O_i near the amorphous SiO2/amorphous InGaZnO4 interface, model 2, 4.0 Å deep in a-InGaZnO4 from interface 2, coordination 2 In + 1 Zn (q = +1), 2 In + 1 Zn (q = -2) / r2SCAN meta-GGA (remark: one site in one model; a metastable level in HSE06; the glass itself may hold the carrier; the defect moves or rebonds away from this site; not converged with the cell's size; its depth differs with its charge; the same calculation in HSE06 missed its lab check) / E_t − E_v (0/-1), a-InGaZnO4: 1.46 eV / E_t − E_v (-1/-2), a-InGaZnO4: 0.47 eV